First-principles data

When rhombohedral Ga5Co2Ru3 (#166) is calculated with SevenNet-0 (machine-learned potential), the elastic stiffness coefficient c44 is 51.35 GPa. When Li2PbAl (P4/mmm) is calculated with GGA-PBE, the elastic stiffness coefficient c44 is 30.60 GPa, the Poisson's ratio (Hill) is 0.285, the aggregate compressional wave velocity VP is 3.273 km/s, the aggregate shear-wave velocity VS is 1.794 km/s and the θD from the mean sound velocity is 220.6 K. When In6GaTe6Se (R3m) is calculated with PET-MAD-S 1.6 (machine-learned potential), the elastic stiffness coefficient c44 is 18.98 GPa. We ran r2SCAN+D3(BJ) on trigonal ordered In0.5Ga0.5Sb (#156) and found that its elastic stiffness coefficient c44 is 21.41 GPa, its Poisson's ratio (Hill) is 0.275, its hardness (Vickers, empirical estimate) is 3.900 GPa, its aggregate compressional wave velocity VP is 3.841 km/s, its aggregate shear-wave velocity VS is 2.141 km/s and its θD from the mean sound velocity is 224.7 K. When wurtzite InAs (P63mc) is calculated with PW91 (remark: doubtful), the elastic stiffness coefficient c44 is 19.92 GPa, the Poisson's ratio (Hill) is 0.295, the hardness (Vickers, empirical estimate) is 3.504 GPa, the aggregate compressional wave velocity VP is 3.873 km/s, the aggregate shear-wave velocity VS is 2.088 km/s and the θD from the mean sound velocity is 224.3 K. As measured, InAs (F-43m) has a Poisson's ratio of 0.3, a Knoop hardness of 330 kgf/mm², or 3.24 GPa (298 K), a longitudinal speed of sound of 4.35 km/s and a transverse speed of sound of 2.35 km/s. As measured, InAs (sphalerite, F-43m) has a Debye temperature of 249 K. When hexagonal AuAgCa2P2 (#187) is calculated with PET-OMat-S (machine-learned potential), the elastic stiffness coefficient c44 is 27.68 GPa. When cubic TiC (#225) (on the lattice of HfC) is calculated with GGA-PBEsol, the elastic stiffness coefficient c44 is 134.6 GPa, the Poisson's ratio (Hill) is 0.123, the aggregate compressional wave velocity VP is 7.478 km/s, the aggregate shear-wave velocity VS is 4.904 km/s and the θD from the mean sound velocity is 692.6 K. When unstrained TiC (phase not stated) is measured, the Poisson's ratio is 0.19 (near-stoichiometric). When rhombohedral ordered Ge0.9Si0.1 (#160) is calculated with MACE-MPA-0 (machine-learned potential), the elastic stiffness coefficient c44 is 38.16 GPa, the Poisson's ratio (Hill) is 0.258, the hardness (Vickers, empirical estimate) is 6.523 GPa, the aggregate compressional wave velocity VP is 5.190 km/s, the aggregate shear-wave velocity VS is 2.965 km/s and the θD from the mean sound velocity is 344.7 K. We ran MACE-MPA-0 (machine-learned potential) on trigonal ordered Cd0.5Hg0.5S0.5Se0.5 (#156) and found that its elastic stiffness coefficient c44 is 11.23 GPa, its Poisson's ratio (Hill) is 0.364, its aggregate compressional wave velocity VP is 3.128 km/s, its aggregate shear-wave velocity VS is 1.445 km/s and its θD from the mean sound velocity is 158.4 K. We ran MACE-MPA-0 (machine-learned potential) on trigonal ordered ZnS0.625Se0.375 (#156) and found that its elastic stiffness coefficient c44 is 24.86 GPa, its Poisson's ratio (Hill) is 0.301, its aggregate compressional wave velocity VP is 4.803 km/s, its aggregate shear-wave velocity VS is 2.561 km/s and its θD from the mean sound velocity is 306.3 K. We ran r²SCAN on cinnabar-type CdTe (on the lattice of HgTe) (remark: doubtful) and found that its elastic stiffness coefficient c44 is 18.80 GPa, its Poisson's ratio (Hill) is 0.302, its aggregate compressional wave velocity VP is 3.179 km/s, its aggregate shear-wave velocity VS is 1.693 km/s and its θD from the mean sound velocity is 176.2 K. In experiments on unstrained CdTe (F-43m), the Debye temperature is 160 K (calorimetric, limit T to 0 K). In experiments on unstrained CdTe (zincblende, F-43m), the Poisson's ratio is 0.41, the longitudinal speed of sound is 3.4 km/s (300 K) and the transverse speed of sound is 1.7 km/s (300 K). When hexagonal ordered Hf0.5Ti0.5N (#187) is calculated with PET-MAD-S 1.6 (machine-learned potential), the elastic stiffness coefficient c44 is 154.0 GPa, the Poisson's ratio (Hill) is 0.183, the aggregate compressional wave velocity VP is 6.952 km/s, the aggregate shear-wave velocity VS is 4.332 km/s and the θD from the mean sound velocity is 648.6 K.